Crystal, Case, Functional, Remark, A_iso(³³S) [MHz], b(³³S) [A∥ = a + 2b] [MHz]
diamond (C), "S_{C}-B_{C} associate, charge 0, spin 1/2, about Cs symmetry, nucleus: S with 3 C at 1.70 to 1.76 Å and 1 B at 1.72 Å, part of the defect and with the most spin", DFT-HSE06, the isotropic part lacks core polarization, 80.1, 28.3